Mn6Fe6CoNi2 in Cm | HISS (remark: doubtful: it includes the strain energy of another functional's geometry) | ΔH_mix relative to Mn2Fe2Ni (R3m) and Mn2Fe2Co (R3m) -1373 meV per atom